DFT results

## ZrSnSe$_4$ (C2/m)
r2SCAN+rVV10 results
remark: doubtful: it includes the strain energy of another functional's geometry
formation energy per atom: -0.94 eV per atom

## ordered Ta$_{0.5}$Nb$_{0.5}$N (Amm2)
DFT (r2SCAN) results
formation energy per atom: -1.37 eV per atom

## CaMnFeAs$_2$ (I-4m2)
SevenNet-l3i5 (machine-learned potential) results
remark: doubtful: it relaxed to a cell whose proportions differ from the given one's by over 8%
formation energy per atom: -0.56 eV per atom

## ordered ScAl$_{0.75}$Ga$_{0.25}$O$_3$ (R3)
DFT-PBE results
remark: doubtful: it includes the strain energy of another functional's geometry
formation energy per atom: -3.17 eV per atom

## Ni$_3$Al$_5$ (C2/m)
DFT (r2SCAN) results
remark: doubtful: it includes the strain energy of another functional's geometry
formation energy per atom: -0.33 eV per atom

## ordered Mg$_{1.5}$Zn$_{0.5}$Si$_{0.5}$Ge$_{0.5}$O$_4$ (P3m1)
DFT-PBEsol results
formation energy per atom: -2.40 eV per atom

## Cd1 Ge2 Li2 Si1 (R3m)
PET-OMat-S (machine-learned potential) results
formation energy per atom: -0.10 eV per atom

## rutile TiO$_2$ (P4$_2$/mnm)
DFT-PBE results
remark: doubtful: it includes the strain energy of another functional's geometry
formation energy per atom: -3.03 eV per atom
experimental value: formation enthalpy = -3.261 eV/atom (rutile, 298 K)

## CaAl2Ga2O7 (P-1)
DFT-PBE results
formation energy per atom: -2.55 eV per atom

## ordered CuInS$_{0.5}$TeSe$_{0.5}$ (P1)
DFT (r2SCAN) results
remark: doubtful: it includes the strain energy of another functional's geometry
formation energy per atom: -0.47 eV per atom

## monoclinic InGaO$_3$
DFT-PBE results
remark: doubtful: it includes the strain energy of another functional's geometry
formation energy per atom: -1.64 eV per atom

## Pb$_4$SnSeTe$_4$ (Imm2)
PET-MAD-S 1.6 (machine-learned potential) results
formation energy per atom: -0.50 eV per atom